First-principles data

| Compound | Symmetry | Case | Method | Remark | Result |
|---|---|---|---|---|---|
| 1T-ZrTe2 | P-3m1 | -2% uniaxial strain along [11-20] | rev-vdW-DF2 | - | density of states within about 0.2 eV of the Fermi level 0.342 states/eV per atom; mean Fermi velocity 4.978 10⁵ m/s; energy relative to the unstrained cell 2.486 meV/atom; uniaxial stress, positive in tension -1.310 GPa |
| Cr2FeGaN | P4/mmm | -1.2% biaxial strain in the (001) plane | HSE06 | doubtful: the result may owe much to the strain of another method's geometry | density of states within about 0.2 eV of the Fermi level 0.352 states/eV per atom; spin polarisation near the Fermi level -29.75 % |
| C3 Ge3 Si4 | #8 | at a pressure of 16 GPa | PBEsol | doubtful: the k-mesh, or the interpolation on it, may be too coarse | density of states within about 0.2 eV of the Fermi level 0.120 states/eV per atom |
| K2BaIrO5 | Immm | at 6 GPa | r²SCAN | - | density of states within about 0.2 eV of the Fermi level 0.591 states/eV per atom |